Compound & Symmetry & Case & Method & Remark & Result & observed \\
\hline
zinc sulfide & P3m1 & Be$_{\mathrm{Zn}}$ (site 5 of 8), substituted fraction x = 1/24 & r²SCAN & - & theoretical widest gap near the Fermi level 2.816 eV; theoretical gap between filled and empty levels 2.816 eV & undoped ZnS (phase not stated): band gap 3.66 eV (direct, bulk) \\
Ruddlesden-Popper K$_{3}$Zn$_{2}$F$_{7}$ & - & Sr$_{\mathrm{K}}$ (12-fold site), substituted fraction x = 1/6 & HSE & doubtful: it includes the strain energy of another functional's geometry & substitution energy 0.3 eV & - \\
TiFe$_{2}$Co$_{5}$ & I4/mmm & (100) face, 7.7 Å slab & r²SCAN & doubtful & theoretical band gap 0.0 eV & - \\
barium hexafluorostannate & Fm$\bar{3}$m & (001) face, 4.5 Å slab & LDA & - & ionization energy 8.7 eV & - \\
alpha-PbO2 & Pbcn & Si substituting for Pb, 1 in 8 & HLE17 & - & theoretical gap between filled and empty levels 0.000 eV & - \\
YCuF6 & R-3 & neutral O interstitial, 32-atom cell & PBEsol+U & - & net spin moment of the cell 8 μB; largest spin moment on one atom 1.147 μB & - \\
La$_{3}$NPBi & P2$_{1}$/m & (010) face, 8.6 Å slab & r²SCAN & - & theoretical smallest direct gap 0.876 eV & - \\
In$_{2}$PSb & Pm & Pb$_{\mathrm{In}}$ (site 4 of 6), substituted fraction x = 1/12 & LDA & doubtful: it includes the strain energy of another functional's geometry & substitution energy 1.1 eV & - \\